First-principles data

Ca4SeS3 (P4/mmm) by r2SCAN → E_f -2.42 eV atom⁻¹
Bi3ZrNbO9 (P2_1) by r2SCAN → E_f -2.25 eV atom⁻¹
NaAsS2 (P2_1/c) by r2SCAN → E_f -0.72 eV atom⁻¹
Ba3Al2P4 (Pnma) by r2SCAN+rVV10 → E_f -1.19 eV atom⁻¹
SrBiO2(NO3) (Cm) by r2SCAN → E_f -1.50 eV atom⁻¹
Cu2NiO4 (C2/c) by r2SCAN+U → E_f -0.78 eV atom⁻¹
Ti2Sn3O10 (Cmm2) by r2SCAN → E_f -2.42 eV atom⁻¹
CaAgF4 (I4/mcm) by r2SCAN → E_f -2.80 eV atom⁻¹
ScTi2N2 (Immm) by r2SCAN → E_f -1.70 eV atom⁻¹
BiAlO3 (Pcca) by r2SCAN → E_f -2.27 eV atom⁻¹
Pb5I2F8 (R3m) by r2SCAN+rVV10 → E_f -2.19 eV atom⁻¹
BaSnTeO6 (P312) by r2SCAN → E_f -1.96 eV atom⁻¹
GaCrF6 (R-3) by r2SCAN+U → E_f -2.98 eV atom⁻¹
Sr2YNbO6 (Pn-3) by r2SCAN → E_f -3.36 eV atom⁻¹
Ba2GdMoO6 (C2/m) by r2SCAN+U → E_f -3.04 eV atom⁻¹
rutile NbO2 (P42/mnm) by r2SCAN → E_f -2.74 eV atom⁻¹; vs measured: formation enthalpy = -797 kJ/mol (rutile type)